DFT results

With LAK on r²SCAN geometries, we obtain for an In atom (bonded to 5 O and 1 H; to 6 O without the defect; 2.08 Å from the defect) at an O vacancy holding one H (charge -1; as H on metal; the missing O was bonded to 2 In, 1 Ga and 1 Zn; nearest metals In at 1.5 Å, In at 1.8 Å, In at 2.6 Å, In at 2.8 Å and Ga at 3.4 Å) in amorphous mixed oxide of indium, gallium and zinc in the atomic proportions 2:3:1 (remark: such values missed their lab check, which had only other elements; a learned potential made the glass; metals trap two of the electrons, and in HSE06 such forms are almost never as stable as charge +1) a ¹¹⁵In C_Q of 210 MHz.

Calculations on the aqueous cleavage of the Si-O bond of Si(CH2NH2)(OH)2-OSiH3 (a cluster model of a low-k film or a silane's monolayer) by water (3 further explicit waters, in pure water, associative path) with B3LYP-D4/C-PCM (remark: this method missed its lab check) yield a ΔG(lower → upper point) at T = 25 °C using the barrier-determining pair from ωB97M-V of 66.0 kJ mol⁻¹.

With PBE0-D3(BJ)/SMD//B3LYP-D4, we obtain for Si-H bond oxidation by H$_{2}$O$_{2}$ in water (SiGe cluster model Si(GeH$_{3}$)$_{2}$(SiH$_{3}$)-H) (with 3 extra water molecules treated explicitly, 1 mol L⁻¹ etchant, oxidation via a multistep mechanism) (remark: this method missed its lab check) a complexation free energy at 25 °C (reactant complex minus separated reactants) of 29.2 kJ mol⁻¹, a Gibbs energy of the addition intermediate at 25 °C measured from the isolated reactants of 101.6 kJ mol⁻¹, a ΔG(isolated reactants → TS2) at 25 °C (H-O forms while Si-H and O-O break in TS2) of 130.5 kJ mol⁻¹ and a relative Gibbs energy of the post-reaction complex (25 °C, separated reactants as zero) of -381.8 kJ mol⁻¹.

With RPBE + dilute-defect thermodynamics with r²SCAN vibrations, we obtain for antisite Pd on the Si sublattice ($\mathrm{Pd_{Si}}$) in Pd$_{2}$Si (dipalladium silicide) in P$\bar{6}$2m (Wyckoff site with 1 equivalent positions per conventional cell, point symmetry -62m) (remark: not checked against measurements; the vibrations may not be converged with the k-points; the crystal distorts easily, so it may depend on the cell; may be far off, as the crystal is nearly unstable) a log10 c$_{eq}$ (per lattice site) at 400 °C, stoichiometric composition of -24.0, a log₁₀ of the thermal-equilibrium defect concentration per lattice site at 400 °C for an 0.2 at.% Pd excess of -16.2 and a log₁₀ of the thermal-equilibrium defect concentration per lattice site at 400 °C for an 0.2 at.% Si excess of -33.2.

Calculations on one impact of a neutral 15 eV Ar atom on bare Si(100) p(2x2) slab with tilted dimers (at normal incidence, aiming point 0.1 Å from the highest Si atom, line of incidence 0.10 Å from surface Si and 1.82 Å from Si at a depth of 1.4 Å, substrate at 0 K, depths relative to the highest substrate atom, positive into the substrate) with r²SCAN molecular dynamics (remark: one trajectory, not a mean) yield a projectile depth at 74.3 fs of -0.62 Å, a projectile depth at 114.9 fs of -0.41 Å, a projectile depth at 198.9 fs of -0.60 Å, a projectile depth at 267.9 fs of -1.26 Å, a projectile depth at 366.9 fs of -2.51 Å and a projectile depth at 432.9 fs of -3.38 Å.

Calculations on Ti(NH$_{3}$)Br$_{3}$(a) → TiBr$_{3}$(a) + NH$_{3}$(a), TiN(100), N/Ti termination with harmonic transition-state theory on optB88-vdW//rev-vdW-DF2 (remark: the same calculation in rev-vdW-DF2 missed its lab check on barriers; a lower minimum than the products' lies just after the saddle) yield a log10 of the reverse reaction rate per site in s⁻¹ at unit coverages and 300 °C of 8.2.

With LAK ΔSCF on r²SCAN geometries, we obtain for an In atom (neighbours O at 2.09, 2.17, 2.21 and 2.30 Å; H at 1.80 Å; nearest metal Zn at 3.01 Å; 1.8 Å from the defect) at interstitial H (charge -1; as H on metal; nearest metals In at 1.8 Å, Zn at 2.2 Å, Zn at 2.9 Å, Zn at 2.9 Å and Ga at 3.1 Å) in amorphous mixed oxide of indium, gallium and zinc in the atomic proportions 1:3:2 (remark: not checked against measurements; a learned potential made the glass; usually not the lowest form at this charge; includes a lasting rearrangement of the glass; without the cell's charged background, about 0.2 eV higher per unit of positive charge) an In 3d core-level shift (CLS) from the mean In binding energy in the pristine film of 0.21 eV.

Calculations on the reaction InCl(g) → InCl* (adsorption of a growth species) on H-covered GaP(001)-2×2 (one H on each dimer, 1.18 nm² cell) with r²SCAN+rVV10 yield a shortest bond from the adsorbed In to the surface's P of 2.87 Å, a Hirshfeld charge of the adsorbed In atom of 0.24 e and a Hirshfeld charge of the adsorbed Cl atom of -0.28 e.

Calculations on the reaction SiH4* + Cl* → SiH3* + HCl* on Ni/Si-terminated NiSi(010) (axes b < a < c) with harmonic transition-state theory on r²SCAN+rVV10//rev-vdW-DF2 (remark: the same calculation in rev-vdW-DF2 missed its lab check on barriers) yield a log₁₀(k$_{1}$/s⁻¹), forward step, per site with θ = 1 for each adsorbed reactant, T = 200 °C of -0.9, a log₁₀(k$_{1}$/s⁻¹), forward step, per site with θ = 1 for each adsorbed reactant, T = 300 °C of 1.6 and a log₁₀(k$_{1}$/s⁻¹), forward step, per site with θ = 1 for each adsorbed reactant, T = 400 °C of 3.4.

Calculations on an anatase cell of 8 TiO$_{2}$ units with boron replacing 1 of the titanium atoms and 1 H in the interstices (energetically preferred among sampled configurations, mechanically free, P1 structure) with r²SCAN+rVV10 (remark: not checked against measurements) yield an avg. bond distance for Ti of 1.936 Å, a minimum bond length around Ti of 1.790 Å, an ECN of Ti of 5.6, a maximum displacement of titanium atoms from their ideal sites of 0.16 Å, an avg. bond distance for B of 1.377 Å and a minimum bond length around B of 1.352 Å.

With HSE06, we obtain for hydrogen interstitial close to the amorphous HfO$_{2}$/amorphous InGaZnO$_{4}$ interface (3.3 Å into a-HfO$_{2}$ from interface 2, q = +1: 1 O neighbors, q = -1: 1 Hf + 1 In neighbors, E$_{F}$ = E$_{VBM}$(a-InGaZnO$_{4}$), H$_{2}$ molecule reference) (remark: one site in one model; not checked against measurements) a formation energy for a defect charge of +1 of -3.13 eV.

Calculations on the reaction Si-OH + NH3 → Si-NH2 + H2O of one molecule with one Si-OH bond in non-crystalline SiO$_{2}$ with 1 mol of OH per 6 mol of Si (simulation cell Si$_{36}$O$_{75}$H$_{6}$) (cleavage of one 1.61 Å bond chosen for a low-lying transition state, between an attacked Si bonded to 4 O and a leaving O bonded to 1 H and 1 Si with a bond angle of 131°) with PBE0-D3(BJ) on r²SCAN+rVV10 geometries (remark: not checked against measurements; the glass is a bond-switching model) yield an energy of the molecular precursor state relative to the gas-phase molecule plus the empty glass of -0.27 eV.

Calculations on an ordered monolayer of the carboxylic acid C7H6O2 (R-COOH → RCOO* + ½ H2, R = phenyl) on bare W(110) substrate (coverage 3.54 molecules nm⁻², 1 per surface cell) with optB88-vdW on rev-vdW-DF2 geometries (remark: not checked against measurements; a carboxylate has bent over, and binds through its carbon too) yield a monolayer formation energy per molecule from the uncoated substrate and the vapor (negative values favorable) of -2.69 eV.

With LAK on r²SCAN geometries, we obtain for a Ga atom (bonded to 4 O at 1.82 to 1.89 Å) in amorphous mixed oxide of indium, gallium and zinc in the atomic proportions 4:2:3 (non-defective cell, melt-quench realization 4) (remark: such values missed their lab check; a learned potential made the glass) a nuclear quadrupole coupling constant C_Q of ⁷¹Ga of 10.3 MHz.

With PBEsol, we obtain for (Mg, Ta)-codoped w-AlN with Mg on 4.17% and Ta on 2.08% of cation sites (stress-free, single Al$_{45}$Mg$_{2}$TaN$_{48}$ special quasirandom structure, collective polarization reversal through the hexagonal-BN-like intermediate) (remark: not checked against measurements) a ΔE$_{sw}$ (switching barrier) of 163.4 meV per formula unit, an end-point energy difference of the switching path (final minus initial) at fixed dopant arrangement of 1.1 meV per formula unit and a c-axis spontaneous polarization, half the polarization change on switching of 131.3 μC/cm2.

Calculations on polar orthorhombic ZrO$_{2}$ (space group 29) with cation-site In at 12.5% and compensating O vacancies on 3.12% of the O sublattice (fully relaxed Zr$_{28}$In$_{4}$O$_{62}$ supercell, one special quasi-random structure) with r2SCAN (remark: not checked against measurements) yield an isotropic aggregate bulk modulus, (K$_{V}$ + K$_{R}$)/2 of 188 GPa and an isotropic aggregate shear modulus, (G$_{V}$ + G$_{R}$)/2 of 86 GPa.

With RPBE, we obtain for ZnO (zinc(II) oxide) in P6$_{3}$mc (wurtzite, uniaxial tension along [0001], all other stress components relaxed) (remark: not checked against measurements) an engineering strain at the peak of the tensile stress–strain curve of 12.5 %.

With DD-r²SCAN, we obtain for Ge on Ga's site next to a vacancy of N in wurtzite GaN in P63mc (in its lowest form at each charge) (remark: the pair may not be bound; not checked against measurements) a minimum eigenvalue of the elastic dipole tensor P(q = +2), electron chemical potential at the VBM (positive for a defect that expands the host) of -1.4 eV, a P$_{2}$ (principal elastic dipole components ordered P$_{1}$ ≤ P$_{2}$ ≤ P$_{3}$, positive = expansive), q = +2, E$_{F}$ = E$_{VBM}$ of 2.6 eV and a P$_{1}$ in the +2 charge state for E$_{F}$ = E$_{v}$ (elastic dipole principal values ordered P$_{1}$ ≥ P$_{2}$ ≥ P$_{3}$, positive for dilatation of the crystal) of 3.8 eV.

With ωB97M-V/SMD//B3LYP-D4, we obtain for the aqueous cleavage of the Si-N bond of Si(NHSiH3)2F-NHSiH3 (a cluster model of silicon nitride) by water (helped by NH4⁺) (3 further explicit waters, etchant at 1 mol/L, associative path) (remark: this method missed its lab check; the change with temperature is unreliable; ωB97M-V's Si-N barriers are far below those from measured etch rates) a free energy of activation ΔG$_{act}$ (80 °C, max. rise from reactants or any prior minimum) of 81.5 kJ mol⁻¹ and a log10 of the reaction rate per bond in 1/s from the Eyring equation at 80 °C with 1 M etchant of 0.8.

Calculations on (Zn, Zr)-codoped w-AlN with Zn on 12.5% and Zr on 12.5% of cation sites (fully relaxed, one Al$_{36}$Zn$_{6}$Zr$_{6}$N$_{48}$ SQS, lowest unconstrained polarization switching pathway found for 48 f.u.) with LDA (remark: not checked against measurements) yield a ΔE$_{sw}$ (switching barrier) of 72.5 meV per formula unit.

Calculations on an isolated slab with 7 metal-atom layers built from bulk non-polar Pbcn Hf$_{0.5}$Zr$_{0.5}$O$_{2}$ in the (101) orientation (indices in the a, b, c = 4.9, 5.7, 5.2 Å setting, Hf/Zr alternating plane by plane, adsorbate-free) with r²SCAN+rVV10 (remark: not checked against measurements) yield an average bond length in cation layer 1 from the surface (averaged over both surfaces) of 2.084 Å, an average bond length in cation layer 2 from the surface (averaged over both surfaces) of 2.106 Å, an average bond length in cation layer 3 from the surface (averaged over both surfaces) of 2.081 Å and an average bond length in cation layer 4 from the surface (averaged over both surfaces) of 2.089 Å.

Calculations on the gas-phase dissociative electron attachment e⁻ + SiH(OMe)3 → SiH(OMe)2⁻ + OCH3 with PBE0-D3(BJ)//ωB97X-D3(BJ) (remark: not checked against measurements) yield a thermodynamic threshold energy at 0 K of 3.72 eV.

Calculations on ZrSi$_{2}$ (zirconium disilicide) in Cmcm (0.2 at.% Zr-rich) with RPBE + dilute-defect thermodynamics (remark: the same calculation in r2SCAN missed its lab check on diffusion in compounds; a lower path may exist) yield an effective activation energy for diffusion along b via the Si antisite-vacancy pair at 300 °C (formation + migration) of 12.46 eV, an effective activation energy for diffusion along b via the Zr antisite-vacancy pair at 300 °C (formation + migration) of 2.23 eV and an E$_{a}$^eff (Zr_i, b axis, 300 °C), formation + migration of 7.76 eV.

With r²SCAN + dilute-defect thermodynamics, we obtain for antisite Nb on the Si sublattice ($\mathrm{Nb_{Si}}$) in NbSi$_{2}$ (niobium disilicide) in P6$_{2}$22 (remark: not checked against measurements) an E$_{f}$,eff (low T, stoichiometric composition) of 3.49 eV.

Calculations on B20 CoSi in P213 with r²SCAN+rVV10 yield a ΔV/V relative to rev-vdW-DF2, relaxed cells of -3.0 %.

Calculations on pyridine adsorbed on a free monolayer of WS2 (adsorbed as the whole molecule, 0.72 per square nanometre) with RPBE-D3//r²SCAN+rVV10 (remark: not checked against measurements) yield an electronic adsorption energy ΔE$_{ads}$, exothermic negative of -0.52 eV.

Calculations on CH$_{3}$OH* on Ru(10$\bar{1}$5) with optB88-vdW//rev-vdW-DF2 (remark: the same calculation in rev-vdW-DF2 missed its lab check on binding energies) yield a free energy of adsorption with harmonic vibrational contributions at 200 °C and 10 Pa of 0.14 eV, a free energy of adsorption with harmonic vibrational contributions at 300 °C and 10 Pa of 0.38 eV and a free energy of adsorption with harmonic vibrational contributions at 400 °C and 10 Pa of 0.61 eV.

Calculations on HCN* on Ir(211) with detailed balance with unit sticking on rev-vdW-DF2 (remark: this method missed its lab check on binding energies) yield a log₁₀ of the desorption rate coefficient in s⁻¹ at 200 °C of -4.5, a log₁₀ of the desorption rate coefficient in s⁻¹ at 300 °C of -0.9 and a log₁₀ of the desorption rate coefficient in s⁻¹ at 400 °C of 1.6.

Calculations on 7 atomic layers of Ta-terminated rocksalt TaN(111) between CsCl-type IrAl(110) leads (written from the bottom layer up, lattice-matched with 8:12:8 surface cells, strains up to 3.2%, close-packed rows misoriented by 7° at the lower interface and 7° at the upper) with RPBE (remark: the same calculation in r2SCAN missed its lab check; an idealized interface; a layer is distorted or partly rebuilt) yield an adhesive work between TaN and the IrAl above it of 3.84 J m-2.

Calculations on the reaction MoCp2H2 → MoH(C5H5)2* + H* (MoCp2H2 = bis(cyclopentadienyl)dihydridomolybdenum) on hydroxylated ($\bar{1}$11) surface of monoclinic ZrO$_{2}$, with 4.5 bridging OH groups per nm² (1.33 nm² surface unit cell) with optB88-vdW//r²SCAN+rVV10 (remark: r2SCAN+rVV10 missed its lab check on barriers) yield an apparent activation energy relative to the separated reactants of 1.19 eV.

With rev-vdW-DF2, we obtain for the Langmuir–Hinshelwood step RhCl(CO)$_{2}$* + O* → RhCl(CO)* + CO$_{2}$* on the (111) surface of Rh precovered with 6.0 O per nm² (1.01 nm² surface supercell) (remark: this method missed its lab check on clean surfaces' barriers; the layer rearranges into a higher form than its reference, and a lower one may exist; the barrier may be too low, as DFT didn't follow the whole path) an activation energy relative to the separately adsorbed reactants of 1.29 eV.

With CCSD(T)//ωB97X-D3(BJ), we obtain for the vapor-phase elimination of atomic I from CrI$_{3}$ to give CrI$_{2}$ (remark: not checked against measurements; some of this molecule's thresholds have a large triples correction; includes a large, rough spin-orbit shift) a bond dissociation energy at 0 K of 1.56 eV.